DFT results

Formula & Symmetry & Functional & E(VB) − E(VB−1) [eV] \\
\hline
Cs2BaCeO4 & P2/m & DFT-r2SCAN & 0.23 \\
FNb$_{3}$O$_{7}$ & No. 65 & DFT-r2SCAN & 0.17 \\
hashemite (barium chromate) & - & DFT-r2SCAN & 0.00 \\
CaMg2F6 & C2/m & DFT-r2SCAN & 0.00 \\
Li$_{2}$Nb$_{4}$O$_{11}$ & No. 12 & r2SCAN+rVV10 & 0.13 \\
C$_{10}$H$_{15}$NO$_{2}$S & No. 4 & r2SCAN+rVV10 & 0.34 \\
Ca$_{2}$ILiO$_{6}$ & No. 148 & DFT-r2SCAN & 0.08 \\
zinc pyroarsenate & No. 12 & DFT-r2SCAN & 0.51 \\
C$_{3}$H$_{6}$N$_{2}$O$_{4}$ & No. 14 & r2SCAN+rVV10 & 0.00 \\
MgCd5P2Cl6 & P-3m1 & r2SCAN+rVV10 & 0.04 \\
At$_{2}$Ho$_{2}$Si & No. 166 & r2SCAN+rVV10 & 0.00 \\
K2Al(CO3)(PO4) & P21/m & DFT-r2SCAN & 0.00 \\